| Formula | Case | Theory | Remark | Ionization energy [eV] |
|---|---|---|---|---|
| Mo2S3Te | sheet | LDA | doubtful | 6.28 |
| Sn2S3Se | sheet | HSEsol | - | 6.89 |
| americium(III) oxybromide (AmOBr) | sheet | PBEsol+U | - | 6.39 |
| anhydrous magnesium chloride (MgCl2) | sheet | TASK | - | 8.90 |
| antimony(III) sulfide (Sb2S3) | sheet, uniaxial ε = +1.6% along the shortest lattice translation | LDA | - | 5.64 |
| ZrSe3 | sheet | SCAN | - | 5.68 |
| InGaSSe | sheet | PBEsol | - | 5.49 |
| W2S2SeTe | sheet | HSEsol | doubtful | 5.89 |
| titanium disulphide (TiS2) | sheet, strained +3% along both in-plane axes | r²SCAN | - | 6.40 |
| SnMoS4 | sheet, strained +3.2% along both in-plane axes | HSE06 | - | 6.43 |
| InGa2TeSe2 | sheet | HSE06@PBE | doubtful | 5.63 |
| stannic sulfide (SnS2) | sheet, strained +1% along both in-plane axes | LDA | - | 6.99 |
| titanous chloride (TiCl3) | sheet | r2SCAN+rVV10 | - | 5.70 |
| Ga2SeS | sheet | LDA+SOC | doubtful | 6.05 |
| iron trichloride (FeCl3) | sheet | HSEsol | not the ground state; doubtful: this k-mesh is coarse for a metal | 8.63 |
| Sn2SeTe | sheet, strained -1% along both in-plane axes | PBEsol | - | 3.91 |
| Sn3S4Se2 | sheet | PBEsol+D3 | - | 6.15 |
| cesium monoxide (Cs2O) | sheet | WC | - | 1.86 |
| Ge2Bi2Se5 | sheet | HSE06 | - | 5.87 |
| Cd2SSe | sheet | LDA | doubtful | 4.98 |
| SnGeSe4 | sheet | HSE06 | doubtful: this k-mesh is coarse for a metal | 6.35 |
| PbFI | sheet, in-plane uniaxial ε = +2%, ⊥ shortest lattice translation, other dimensions kept constant | PBEsol | - | 6.53 |
| zirconium nitride iodide (ZrNI) | sheet, same cell size and shape as UNI | r²SCAN | - | 6.45 |
| NpTeO5 | sheet | HISS | - | 8.71 |
| AsTeCl | sheet | LDA | doubtful | 5.56 |
| BiSb3SeTe5 | sheet | HSE06@PBE | doubtful | 5.24 |
| B2NSb | sheet, +1.5% biaxial strain in its plane | r²SCAN | - | 4.75 |
| magnesium diiodide (MgI2) | sheet | MS2 | - | 6.74 |
| CdSn5O6 | sheet, -1.6% biaxial strain in its plane | WC | doubtful | 4.68 |
| Pt2SSe3 | sheet | LDA | doubtful | 6.18 |
| InSbGeTe4 | sheet | PBEsol | doubtful | 4.75 |
| GeBiSbS4 | sheet | LDA | doubtful | 6.22 |